tetragonal RuRh₅ (space group P4/mmm, No. 123) / HSE06 / calculated band gap 0.00 eV
rhombohedral Al₅As₂P₃ (space group R3m, No. 160), (0001)-plane biaxial strain: +0.75% / HSE06 / calculated band gap 2.01 eV
tetragonal PbSiGe₆ (space group I4̄, No. 82) / SCAN / calculated band gap 0.00 eV
trigonal Pt₉TiHf₂ (space group P3̄m1, No. 164), (0001)-plane biaxial strain: -0.75% / LDA / calculated band gap 0.00 eV